With DFT-r2SCAN, we obtain for an In atom (bonded to 6 O; 3.02 Å from the defect) at interstitial H (charge -1; as a hydroxyl; nearest metals Zn at 2.4 Å, In at 2.6 Å, In at 2.6 Å, In at 3.0 Å and In at 3.0 Å) in amorphous mixed oxide of indium, gallium and zinc in the atomic proportions 4:2:3 (remark: not checked against measurements; a learned potential made the glass; it may ionize in a larger cell; metals trap two of the electrons, and in HSE06 such forms are almost never as stable as charge +1; includes a lasting rearrangement of the glass; without the cell's charged background, about 0.2 eV higher per unit of positive charge; with the core hole its sign may differ) an initial-state In 1s binding-energy shift (relative to its element's mean in the defect-free film) of -0.48 eV and an initial-state In 1s binding-energy shift (relative to the same atom without the defect) of -0.24 eV.
With DFT-r2SCAN, we obtain for an O atom (bonded to 2 In and 1 Ga at 1.86 to 2.13 Å) in amorphous InGaZnO4 of low density (5.53 g/cm³) (defect-free, quenched sample 2) (remark: such values missed their lab check; a learned potential made the glass) a quadrupole coupling C_Q of ¹⁷O of 4.99 MHz and a field-gradient asymmetry η of 0.72.
With LDA on r2SCAN+rVV10 geometries, we obtain for a wurtzite-phase Zn0.67Mg0.33O(0001) layer between two iridium (111) contacts held at the same potential (8 cation layers, ordered zigzag chains of the minority cation, mismatch taken up by straining the fcc Ir, abrupt interfaces, no domain walls) (remark: not checked against measurements; a band edge is near the Fermi level in r2SCAN+rVV10, so carriers may spill into the film) an out-of-plane electric field in the film (negative if it opposes the polarization) of 4.7 MV/cm.
With DFT-r2SCAN, we obtain for S-doped GaAs (F-43m, 6.9×10²⁰ cm⁻³, 3.12% of As sites substituted) (neutral dopants arranged periodically, fixed undoped r2SCAN cell, without spin-orbit interaction) (remark: not checked against measurements) an energy of the conduction valley at L relative to the band edge (undoped host) of 0.409 eV and a change on doping in the energy of the conduction valley at L relative to the band edge of 0.096 eV.
With harmonic transition-state theory on optB88-vdW//rev-vdW-DF2, we obtain for CH2CHCC(a) → CHCHCC(a) + H(a) on the Mo(111) facet (remark: the same calculation in rev-vdW-DF2 missed its lab check on barriers) a log10 of the forward rate constant in s⁻¹ (200 °C) of 7.0, a log10 of the forward rate constant in s⁻¹ (300 °C) of 8.0, a log10 of the forward rate constant in s⁻¹ (400 °C) of 8.7 and a log10 of the backward rate constant in s⁻¹ (300 °C, per site at unit coverages) of 5.0.
Calculations on an O atom (neighbours Ga at 1.88 Å (which has 3 O), Zn at 1.95 Å (4 O), Zn at 2.01 Å (4 O), In at 2.39 Å (5 O); 2.67 Å from the defect) at an O vacancy holding one H (charge -1; as H on metal; the missing O was bonded to 1 In, 1 Ga and 1 Zn; nearest metals Ga at 2.0 Å, In at 2.1 Å, Zn at 2.4 Å, In at 3.2 Å and Zn at 3.5 Å) in amorphous mixed oxide of indium, gallium and zinc in the atomic proportions 1:1:4 with DFT-r2SCAN (remark: such values missed their lab check; a learned potential made the glass; it may ionize in a larger cell; metals trap two of the electrons, and in HSE06 such forms are almost never as stable as charge +1) yield a quadrupole coupling C_Q of ¹⁷O of -2.24 MHz and a field-gradient asymmetry η of 0.18.
With HSE06 at r2SCAN's lattice, we obtain for B on Si's site next to interstitial F in diamond cubic Si (Fd-3m) (charge 0, C1 but nearly Cs symmetry, local vibrational mode: the 3rd highest of 4) a harmonic wavenumber (64-site cell, one k-point) of 619 cm-1.
With transition-state theory on rev-vdW-DF2//r2SCAN+rVV10, we obtain for the reaction [C6H13S]* + HfCl4 → Cl* + [C6H13S]HfCl3 at a full inhibitor layer of hexanethiol (bound by HexSH → C6H13S* + ½ H2; 6.1 per nm²) on bare (110) face of tungsten (in-plane cell area 1.48 nm², pressure of the gas 10 Pa) (remark: not checked against measurements; a higher saddle may lie on the way; an unconfirmed saddle; with estimated vibrations) a Arrhenius activation energy of the reaction from the adsorbed state (250 °C) of 2.49 eV, a log10 of the rate constant of the reaction from the adsorbed state in s⁻¹ (250 °C) of -12.2 and a log10 of the reaction probability per collision (250 °C) of -27.9.
Calculations on a H interstitial defect (H_{i}) in zinc-blende boron phosphide (charge state -1) with DFT-HSE06 (remark: from a small supercell, whose images affect the defect strongly) yield an on-site force constant of H (in any direction) of 4.6 eV/Å².
With r2SCAN-D4//ωB97X-D3(BJ), we obtain for the gas-phase dissociative ionization e⁻ + RuO2I2 → RuO2I⁺ + I + 2 e⁻ (remark: not checked against measurements; includes a large, rough spin-orbit shift; a ground state's spin is unsure) a thermochemical threshold energy at 0 K of 11.26 eV.
Calculations on the fragmentation of surface-bound SiCl2N(C(CH3)(NCH(CH3)2))(CH(CH3)2) into surface-bound SiClN(C(CH3)(NCH(CH3)2))(CH(CH3)2) and one Cl adatom on silicon-terminated CoSi2(111) with rev-vdW-DF2 (remark: not checked against measurements) yield a reaction energy (each species adsorbed separately) of 0.03 eV.
With RPBE//r2SCAN+rVV10, we obtain for the removal of one surface atom as H2O(g) on restructured bare (001) surface of monoclinic HfO2 following uptake of 5.7 HCl per nm² (periodic surface cell, 1.05 nm² in area) (remark: not checked against measurements; a rebuilt layer, which a real surface needn't reach; an upper bound) a removal energy (at the easiest site found, with any ligands taken from the surface) of 0.67 eV.
Calculations on Ca on Ru's site in Ru (P63/mmc) with LAK + defect scattering theory yield a residual resistivity in the dilute limit (averaged over directions) of 7.40 μΩ cm per at.%.
With DFT-r2SCAN, we obtain for Hf3Ge2 (P4/mbm) (relaxed using the r2SCAN functional) a ballistic conductance per area (across the (001) plane) of 0.515 ×10¹⁵ S/m², a ballistic conductance per area (across the (100) plane) of 0.431 ×10¹⁵ S/m², a ballistic conductance per area (across the (110) plane) of 0.407 ×10¹⁵ S/m², a ballistic conductance per area (across the (101) plane) of 0.513 ×10¹⁵ S/m² and a ballistic conductance per area (across the (111) plane) of 0.500 ×10¹⁵ S/m².
Calculations on Mg on Al's site next to interstitial H in α-Al2O3 (R-3c) (charge +2, spin 1, about C1 symmetry, nucleus: O with 3 Al at 1.88 to 2.00 Å, 2.72 Å from the atom with the most spin) with r2SCAN on HSE06 geometries (remark: in a test radical the isotropic part was over 25% off the all-electron value) yield an isotropic ¹⁷O hyperfine coupling a of -45.3 MHz and an axial ¹⁷O hyperfine coupling b (A∥ = a + 2b) of -54.2 MHz.
With r2SCAN+rVV10, we obtain for one Cr atom adsorbed on 4% biaxially tensile-strained free-standing pristine graphene (in its adsorbed configuration) (remark: the spin state depends on the k-mesh) a Hirshfeld moment of Cr of 5.25 μB and a net spin moment of 5.93 μB.
Calculations on Zn(C2H5)2* + IrCl(CO)3* → Zn(C2H5)2Cl* + Ir(CO)3* on Ir(111) with rev-vdW-DF2 (remark: a reactant or product has no intact minimum; further bonds break past the saddle) yield a Ir-Cl distance in the transition state (breaking bond) of 2.78 Å, a Zn-Cl distance in the transition state (forming bond) of 3.09 Å, a magnitude of the transition state's imaginary frequency (rigid slab) of 17 cm-1, a net Bader charge on the adsorbate in the transition state of -0.22 e and a zero-point correction to the forward barrier of 0.00 eV.
With PBEsol on HSE06 geometries, we obtain for a native Ge interstitial (Ge_{i}) in zinc-blende SiGe (F-43m) (an ordered alloy, charge +1, spin 1/2, about Cs symmetry, nucleus: Si with 4 Ge at 2.40 to 2.41 Å, 4.58 Å from the atom with the most spin, mean of 2 alike) (remark: this charge is never the stable one; the isotropic part lacks core polarization) an isotropic ²⁹Si hyperfine coupling a of -58.9 MHz and an axial ²⁹Si hyperfine coupling b (A∥ = a + 2b) of -1.89 MHz.
With PBE0-D3(BJ)/SMD//B3LYP-D4, we obtain for the aqueous InCl2(H2O)-SbH2 + HF reaction (In–Sb cleavage, InSb cluster model) (3 extra explicit H2O, [etchant] = 1 M, incoming ligand coordinates to the metal first) (remark: this method missed its lab check; the metal has fewer neighbors than in many solids, so may react far more easily than its film; the metal may hold too few waters; ωB97M-V's barriers on metals are below measured ones) a Gibbs energy barrier at 25 °C (largest rise from the reactants or any minimum reached first) of 95.5 kJ/mol and a log10 of the Eyring rate per bond in s⁻¹ (25 °C, 1 mol/L of etchant) of -3.9.
With a collision-limit estimate on ωB97M(2)//PBE0-D3(BJ), we obtain for the gas-phase reaction ReO3Et → ReO3 + Et (remark: not checked against measurements) a log10 of an upper bound on the high-pressure rate constant in s⁻¹ (200 °C) of -16.9, a log10 of an upper bound on the high-pressure rate constant in s⁻¹ (300 °C) of -10.5 and a log10 of an upper bound on the high-pressure rate constant in s⁻¹ (400 °C) of -6.1.
Calculations on the O atom (of those within 4 Å) whose 1s level changes most at interstitial H (charge -1) in amorphous In-Ga-Zn oxide (In:Ga:Zn = 2:1:1) with LAK ΔSCF on r2SCAN geometries (remark: not checked against measurements; a learned potential made the glass; some sites include a lasting rearrangement of the glass; most sites probably have a lower form) yield a scatter (1σ) of the core-level O 1s binding-energy shift (over 27 sites) of 0.41 eV.
With r2SCAN+rVV10, we obtain for the reaction O-[C3H9Si]* + HfCl4 → O-HfCl3* + [C3H9Si]Cl at a full inhibitor layer of (dimethylamino)trimethylsilane (bound by SiMe3(NMe2) + H* → SiC3H9* + C2H7N; 2.8 per nm²) on native copper oxide modeled as Cu2O(100) with 5.6 bridging OH nm⁻² (1.43 nm² of surface per supercell) a reacting Si-Cl distance at the transition state of 2.30 Å, a reacting Hf-O distance at the transition state of 1.94 Å, a reacting Si-O distance at the transition state of 2.26 Å and a reacting Hf-Cl distance at the transition state of 2.55 Å.
Calculations on a free-standing (110) film of 2 cation layers cut from α-PbO2-type (Pbcn) TiO2 (indexed on a 4.5 × 5.5 × 4.9 Å cell, bare) with r2SCAN+rVV10 (remark: the same calculation in HSE06 missed its lab check; the k-mesh can miss a band edge) yield an ionisation energy (from the bulk band edge, mean of both faces) of 7.28 eV.
Calculations on the aqueous conversion of [Ta(C5H7O2)(OH)4] (octahedral, singlet, ligand bound by 2 carbonyl O) to [Ta(C5H7O2)(OH)4(H2O)] (pentagonal bipyramidal, singlet, ligand bound by 2 carbonyl O) (balanced by liquid water; ligand, in any protonation state: acetylacetonate) with r2SCAN-D4/SMD//B3LYP-D4 with no outer waters (remark: not checked against measurements) yield a standard Gibbs energy change at 25 °C of 33.2 kJ/mol.
Calculations on Mn at the Σ11 (332)[1-10] symmetric tilt grain boundary in fcc Cu (substitutional (Cu replaced), solute loading 3.34 atoms per nm²) with LDA + Landauer transport (remark: the same calculation in r2SCAN missed its lab check on pure metals' clean boundaries; the functionals differ widely on the added resistance; what a magnetic solute adds depends strongly on the functional; may not be converged) yield a specific resistance added to the clean boundary's of 0.106 fΩ m², a specific resistance of 0.284 fΩ m², a mean electron reflection probability of 24.2 % and a Landauer conductance per area of 0.8520 ×10¹⁵ S/m².
Calculations on the gas-phase EI fragmentation HfClBr3 + e⁻ → [HfClBr2]⁺ + Br + 2e⁻ with r2SCAN-D4//ωB97X-D3(BJ) (remark: not checked against measurements) yield a thermochemical threshold energy at 0 K of 12.21 eV.
Calculations on the reaction Ti(N(CH3)2)2Cl2* → Ti(N(CH3)2)2Cl* + Cl* on Si-terminated C54-TiSi2(111) with rev-vdW-DF2 yield a Ti-Cl distance in the transition state (breaking bond) of 3.30 Å, a magnitude of the transition state's imaginary frequency (rigid slab) of 92 cm-1, a net Bader charge on the adsorbate in the transition state of -1.22 e and a zero-point correction to the forward barrier of -0.04 eV.
With r2SCAN molecular dynamics, we obtain for one impact of a neutral 6.8 eV Xe atom on uncovered Pt(111) substrate (incident axis tilted 45° from the surface normal, two top-layer Pt atoms 1.09 and 1.00 Å off axis, slab T = 0 K, depth from the top host atom (+ below, − above)) (remark: one trajectory, not a mean) a gain in potential energy (at 352.1 fs) of 1.13 eV and a gain in potential energy (at 394.1 fs) of 1.12 eV.
Calculations on the breaking of the silicon-silicon bond in SiH2(OH)-SiF3 (a molecular model of silicon) by HF under aqueous conditions (1 M etchant, 3 more waters treated explicitly, associative channel) with ωB97M-V/SMD//B3LYP-D4 (remark: this method missed its lab check; the change with temperature is unreliable) yield a Gibbs energy barrier at 80 °C (largest rise from the reactants or any minimum reached first, even off the path) of 41.4 kJ/mol and a log10 of the Eyring rate per bond in s⁻¹ (80 °C, 1 mol/L of etchant) of 6.8.
With PBEsol + Boltzmann transport with electron-phonon scattering, we obtain for SrMg (Pm-3m) (remark: the same calculation in r2SCAN missed its lab check) a phonon-limited resistivity at 295 K of 21.5 μΩ cm and an electron mean free path at 295 K, as ρλ over the phonon-limited resistivity of 7.40 nm.
With r2SCAN+rVV10, we obtain for the reaction Si-F + H2O → Si-OH + HF of one molecule with one Si-F bond in FSG (SiOF) with 7 at.% F (modeled as Si36F8O68) (at one 1.58 Å bond picked for a low product, with the attacked Si bonded to 1 F and 3 O, and the leaving F to 1 Si, with the molecule beside it, before it reacts) (remark: the glass is a bond-switching model) a Bader charge of the attacked Si of 3.28 e, a Bader charge of the leaving F of -0.85 e, a Bader charge of the molecule's O of -1.23 e and a Bader charge of the transferred H of 0.61 e.
Calculations on the isolated neutral Sc–La diatomic system (lowest-lying state found, unrestricted orbitals) with scalar-relativistic r2SCAN yield an expectation value of S² (2.2 Å apart) of 0.00 and an expectation value of S² (2.4 Å apart) of 6.19.